monoclinic hafnium oxide, mercury substituting for hafnium, charge -3, spin 1/2, about C1 symmetry, nucleus: O with 3 Hf at 2.06 to 2.12 Å, 2.39 Å from the atom with the most spin
functional: PBEsol on HSE06 geometries
remark: this charge is never the stable one
Fermi contact hyperfine coupling a_iso of ¹⁷O: -85.0 MHz
A_dip(¹⁷O) (A∥ = A_iso + 2A_dip): -6.80 MHz
electric quadrupole interaction constant eQV_zz/h of O-17: 0.39 MHz
N↑ − N↓ in the atom's Voronoi cell: 0.070 electrons

bulk HfF4 (C2/c), etch reaction HfF4(s) + 4 CH3SH(g) → Hf(SCH3)4(g) + 4 HF(g)
functional: RPBE//r2SCAN+rVV10
remark: only r2SCAN+rVV10 has a lab check's verdict
ΔE_rxn per atom removed (overall reaction): 4.46 eV

the gas-phase protolysis WCl5I + HI → WCl4I2 + HCl
functional: ωB97X-D3(BJ)
r(W–Cl) of the reacting bond in the first reactant: 2.29 Å
Mayer bond order (MBO) of the reactive W–Cl bond in the first reactant: 1.14
Hirshfeld stockholder charge of the first reactant's tungsten atom: 0.53 e
separation between the H and I atoms of the second reactant's reacting bond: 1.61 Å
MBO of the reacting H–I bond in reactant 2: 0.99

amorphous HfO₂ layer between (110)-oriented tungsten electrodes with an additional 6.2 oxygen atoms per square nanometre, O atom (bonded to 3 W at 2.06 to 2.35 Å and 1 Hf at 2.06 Å; 2.6 Å from the defect's centre; 1.4 Å outside the electrode's outer plane) at interstitial O (1.3 Å outside the electrode's outer plane) in a stack
functional: r2SCAN ΔSCF
remark: atoms' shifts narrowly missed their lab check; one small model of the interface; the stack has a lower, rebuilt form; includes a wider rearrangement of the stack; the oxide's binding energies are probably too high
O 1s core-electron binding energy (CEBE) from the Fermi level, with one-line calibration to experiment: 531.27 eV

amorphous InGaZnO₄ with 6.9 OH/nm², band of the antisymmetric N-C stretch of CH2 bonded to C and N (mixed with the rock of CH3 bonded to C; one mode per cell) at the reacting site before the step O-H* + O-SiH2(NEt2)* → (O)2SiH2* + HNEt2 (earlier: SiH2(NEt2)2 binds at O-H and loses NEt2 as HNEt2), computational cell 1.2 nm² in area
functional: r2SCAN+rVV10
remark: one small patch, and a learned potential made the glass
mean length of the bonds involved in the stretch: 1.472 Å
bond-parallel Cartesian force constant k∥ between the two bonded atoms: 17.4 eV/Å²
weight of the assigned motion in the band: 44 %

oxygen interstitial (O_i) in amorphous In-Ga oxide with In:Ga = 1:2, avg. over sites
functional: r²SCAN
remark: a learned potential made the glass; not checked against measurements; it may sooner change its charge at some sites; a lower hop is often missed
lowest single-hop barrier (charge -2, the spare oxide ion moves on): 1.03 eV

reaction HfCpCl3* → HfCl3* + (Cp)* on Si-terminated HfSi(210) (axes b < c < a)
functional: rev-vdW-DF2
remark: this method missed its lab check; DFT didn't follow the whole path
activation energy from the adsorbed reactant: 0.75 eV
saddle-point energy with respect to the gaseous reactant: -1.63 eV

bare GaAs(110) surface, reaction AsH3(g) → AsH2* + H* (dissociative adsorption; AsH2 goes to the Ga atom and H to the As atom) at two top atoms that face each other across a trough (bare Ga and bare As), slab model with a 1.35 nm² lateral cell
functional: RPBE//r2SCAN+rVV10
remark: r2SCAN+rVV10 missed its lab check on barriers
activation energy from the adsorbed state: 0.47 eV
apparent activation energy (TS relative to the separated reactants): 0.44 eV
reverse activation barrier Ea(rev): 0.27 eV

gas-phase abstraction Nb((CH3)3CN)(N(CH3)2)3 + OH → Nb((CH3)3CN)(CH3NCH2)(N(CH3)2)2 + H2O
functional: r2SCAN-D4//ωB97X-D3(BJ)
remark: the same calculation in ωB97M-V missed its lab check on transition metals' reaction enthalpies
enthalpy change from reactants to products at 298 K: -125.9 kJ mol⁻¹

monolayer GaS on a polar monolayer of α-In2Se3-type Ga2Te3, 2×2 on √3×√3 cells, rotated by 30°, the polar layer strained to fit, the polar layer's dipole towards GaS, which lies on its fourfold side
functional: rev-vdW-DF2 with spin-orbit coupling
remark: not checked against measurements
minus the ionization energy referenced to the upper vacuum level, at Γ of the folded supercell zone: -4.591 eV
wavefunction weight on layer 1 from the bottom at the valence band edge Ev: 100 %
wavefunction weight on layer 2 from the bottom at the valence band edge Ev: 0.00 %
conduction band minimum relative to the vacuum above (at 0.13 of the way from M to K in the supercell's folded zone): -4.436 eV
layer-resolved CBM weight (layer 1, numbered bottom to top): 100 %
layer-resolved CBM weight (layer 2, numbered bottom to top): 0.00 %

third transition state in the aqueous oxidation of the Ge-Si bond of Ge(OH)-Si at a corner of a ten-atom cage cut from silicon and capped with H, as on a (111) face, with Si elsewhere (a cluster model of SiGe) by H2O2, 3 further explicit waters, etchant at 1 mol/L, multistep oxidation; at this point: Ge-O forms, O-O breaks and 2 H transfers
functional: ωB97M-V/SMD//B3LYP-D4
Wiberg bond order between the central Ge and the leaving Si: 0.25
q_IAO(central Ge): 0.10 e
leaving Si atom charge (IAO): 0.76 e
Ge-O Wiberg bond order (forming bond): 0.17

the reaction 3 Ni(tmeda)Cl2(g) + 7 AlI3(g) → Ni3Al(s) + 6 AlClI2(g) + 3 tmeda(g) + 9/2 I2(g), tmeda: tetramethylethylenediamine
functional: ωB97M-V with measured sublimation enthalpies and rev-vdW-DF2's formation energy of the solid
remark: this method missed its lab check
change in enthalpy on reaction, ΔH, at 298 K: 4.68 eV

titanium silicon carbide (P6₃/mmc, hexagonal), magnesium substituting for titanium, most stable of the symmetry-inequivalent sites
functional: r²SCAN
partial charge on magnesium from Bader analysis: 1.66 e
Mg magnetic moment: 0 μ_B
relaxation volume ΔV_rel: 4.1 Å³
minimum Mg-C distance: 2.19 Å
minimum Mg-Si distance: 2.75 Å

a shorted capacitor of polar (Pca21) Hf0.5Zr0.5O2 (111) between Ru(0001) electrodes, 6 cation planes thick, ordered alloy, hcp Ru strained to fit the film, abrupt single-domain model, polarization counted from cubic fluorite, with Ta in place of the metal of the electrode's first plane at its top interface, polarized away from the top interface
functional: LDA on r2SCAN+rVV10 geometries
remark: the same calculation in HSE06 missed its lab check; an electrode reconstructed
φBn at the interface where P points from the electrode into the film: 0.99 eV
electron SBH at the interface on the head side of the polarization vector: 1.69 eV
hole SBH at the interface on the tail side of the polarization vector: 2.97 eV
Φp (P pointing toward the interface): 2.27 eV

wurtzite-phase Al₀.₆₇Sc₀.₃₃N(0001) film with top and bottom VN(001) electrodes shorted together, 8 cation layers thick, ordered alloy with zigzag minority-cation chains, rocksalt VN strained to match the film, abrupt interfaces, single domain, layers numbered from the interface the polarization points away from
functional: r2SCAN+rVV10
remark: not checked against measurements
average Bader charge of the cations in cation plane 7: 2.23 e
average Bader charge of the cations in cation plane 8: 2.20 e

amorphous In-Ga-O with In:Ga = 1:5, O atom (bonded to 1 In and 2 Ga; 3.13 Å from the defect) at interstitial H (charge -1; as a hydroxyl; nearest metals Ga at 2.5 Å, In at 2.7 Å, Ga at 2.7 Å, Ga at 2.9 Å and Ga at 2.9 Å)
functional: r²SCAN
remark: such values missed their lab check; a learned potential made the glass; metals trap two of the electrons, and in HSE06 such forms are almost never as stable as charge +1
¹⁷O QCC (C_Q): 5.15 MHz
EFG asymmetry parameter η: 0.29

SrHfO₃-based perovskite alloy with 1 Na on the Sr sublattice and 1 F on the O sublattice per 8 formula units, lowest-energy ordering sampled, stress-free Pm structure
functional: HSE06 on r2SCAN+rVV10 geometries
remark: not checked against measurements
calculated energy gap: 5.87 eV

Zn_Al point defect close to the interface of amorphous Al₂O₃ on amorphous InGaZnO₄, 5.0 Å into the amorphous Al2O3 from interface 1, at a site bonded to 5 O, Fermi level at the VBM of amorphous InGaZnO4, against hcp Zn and fcc Al
functional: HSE06
remark: one site in one model; not converged with the cell's size; a hybrid's energy for a metal is a doubtful reference; not checked against measurements
defect formation energy in charge state -1: 7.77 eV

Nb at the Σ3 (112)[1-10] symmetric tilt grain boundary in fcc Rh, substituting on the most open Rh site, one solute atom per 0.71 nm²
functional: r²SCAN
remark: this method missed its lab check
energy of the segregated solute minus that of the solute on a substitutional site in bulk Rh: 0.08 eV

the reaction MoI4* → MoI3* + I* on Si-terminated tetragonal MoSi2(112) precovered with 7.3 H per nm², 1.24 nm² cell
functional: harmonic transition-state theory on rev-vdW-DF2
remark: this method missed its lab check on clean surfaces' barriers; the surface itself rearranges; the layer rearranges into a higher form than its reference, and a lower one may exist; it may split as it lands; may be too fast, as any rise to the separated fragments isn't counted
200 °C forward rate constant, log10(k/s⁻¹): 10.9
300 °C forward rate constant, log10(k/s⁻¹): 11.2
400 °C forward rate constant, log10(k/s⁻¹): 11.4

pristine Ir(111), band of the antisymmetric C-H stretch of CH3 bonded to N (mixed with the C-H stretch of CH3 bonded to N; the 2nd highest in wavenumber of 3 such; 9 modes per cell) at the reacting site after the step Ti(NMe2)4 → Ti(NMe2)3* + NMe2*, computational cell 1.0 nm² in area
functional: r2SCAN+rVV10
remark: the product may have lower forms
mean length of the bonds involved in the stretch: 1.098 Å
bond-parallel Cartesian force constant k∥ between the two bonded atoms: 28.3 eV/Å²

single Pt adatom at a close-packed step on the Ni(100) surface
functional: transition-state theory on r2SCAN+rVV10 with RPBE's prefactor
remark: this method missed its lab check on barriers; the prefactor is assumed, and may be tenfold off
edge-diffusion jump rate per path along the base of the step at 25 °C: 3300 s⁻¹
edge-diffusion jump rate per path along the base of the step at 100 °C: 200000 s⁻¹
edge-diffusion jump rate per path along the base of the step at 250 °C: 2.1e+07 s⁻¹
edge-diffusion jump rate per path along the base of the step at 400 °C: 2.7e+08 s⁻¹

cubic boron nitride, silver substituting for boron
functional: DD-RSH-CAM
remark: less sure for a partly filled d or f shell
ε(−/2−) − Ev: 4.04 eV
Ec − ε(−/2−): 2.50 eV

N₂H₄(ads) → NH₂NH(ads) + H(ads) on Ru(0001) with 1.3 nm⁻² of preadsorbed 1,5-cyclooctadiene, 1.59 nm² cell, cod: 1,5-cyclooctadiene
functional: r2SCAN+rVV10//rev-vdW-DF2
remark: the same calculation in rev-vdW-DF2 missed its lab check on clean surfaces' barriers
activation energy from the adsorbed reactant: 0.84 eV
reverse reaction barrier with respect to separately adsorbed products: 1.75 eV

copper (Fm3̄m, cubic), pair of substitutional iridium (replacing copper) and interstitial oxygen atoms, 108-site cell, d_pair = 3.16 Å, 3 host neighbors in common, CN(O–Cu) = 6
functional: PBEsol on rescaled r2SCAN geometries
remark: not checked against measurements
binding energy (positive for attraction): -0.112 eV

reaction RuCl2(CO)3* → RuCl2(CO)2* + CO* on Ru/Si-terminated CsCl-type RuSi(110) precovered with 10.3 H per nm², slab area 0.97 × 10⁻¹⁴ cm² per cell
functional: harmonic transition-state theory on RPBE//rev-vdW-DF2
remark: may be too fast, as any rise to the separated fragments isn't counted
200 °C forward rate constant, log10(k/s⁻¹): 10.2
300 °C forward rate constant, log10(k/s⁻¹): 10.6
400 °C forward rate constant, log10(k/s⁻¹): 10.9
log10 γ (reaction probability per gas-phase collision with the surface, no blocking by the layer, 300 °C): -7.8

pristine Mo(110), band of the skeletal bend at C bonded to O and W (mixed with the skeletal bend at W bonded to five C and four Mo; skeletal bend at C bonded to three Mo, O and W; 3 modes per cell) at the reacting site after the step W(CO)6 → W(CO)5* + CO*, computational cell 1.1 nm² in area
functional: r2SCAN+rVV10
remark: the product may have lower forms
weight of the assigned motion in the band: 23 %

Ga3AlP4 (P-43m), interstitial Cu, an ordered alloy
functional: r²SCAN
remark: a lower state may be missing; the spin is unsure
unpaired electron count at charge +1: 0.0
unpaired electron count at charge 0: 1
on-site magnetic moment of Cu in the 0 charge state, integrated over the PAW sphere: 0.08 μ_B

Cu(hfac)(vtms) adsorbed on Al-terminated θ-CuAl2(001) precovered with 1.6 hfac per nm², 1.83 nm² cell, hfac: hexafluoroacetylacetonate, vtms: vinyltrimethylsilane, SiC5H12
functional: r2SCAN+rVV10//rev-vdW-DF2
remark: the same calculation in rev-vdW-DF2 missed its lab check on clean surfaces; the surface itself rearranges; the layer rearranges into a higher form than its reference, and a lower one may exist; it may split as it lands; it binds differently on the clean surface
change in adsorption energy relative to the clean surface (positive = weaker binding): 0.65 eV

amorphous In-Zn-O with In:Zn = 2:1, O atom (bonded to 3 In and 1 Zn; 3.08 Å from the defect) at an O vacancy holding two H (charge +2; as one H on metal and a hydroxyl; the missing O was bonded to 1 In and 2 Zn; nearest metals Zn at 1.7 Å, In at 2.1 Å, Zn at 2.5 Å, In at 3.4 Å and In at 3.5 Å)
functional: r²SCAN
remark: such values missed their lab check; a learned potential made the glass; the sign means little, as η is near 1
¹⁷O QCC (C_Q): 2.74 MHz
EFG asymmetry parameter η: 0.90

α-cristobalite SiO₂(101) surface with 4.9 single silanol groups/nm², reaction O-AlMeCl* + N2H4 → O-AlCl(NHNH2)* + CH4 (co-reactant's ligand exchange; following O-H* + AlMe2Cl → O-AlMeCl* + CH4; the grafted Al is bonded to one O and one OH of the surface), simulation box cross-sectional area: 1.63 nm2
functional: RPBE//r2SCAN+rVV10
remark: not checked against measurements; includes a rearrangement of the surface
reactant adsorption energy (negative if bound): -0.87 eV

(0001)-oriented beta-Si₃N₄ with surface concentrations of 6.0 NH₂/nm2 and 6.0 NH/nm2, reaction N-H* + SnMe(NMe2)3 → N-SnMe(NMe2)2* + HNMe2 (first ligand exchange), simulation box cross-sectional area: 1.50 nm2
functional: rev-vdW-DF2//r2SCAN+rVV10
remark: not checked against measurements
reactant adsorption energy (negative if bound): -0.67 eV
E(separated products) − E(separated reactants): -0.49 eV
ΔE from infinitely separated reactants to infinitely separated products for the best of the sites tested: -0.65 eV
energy of the adsorbed products relative to the separated reactants, prior to desorption: -0.93 eV
energy required to desorb the gaseous product: 0.44 eV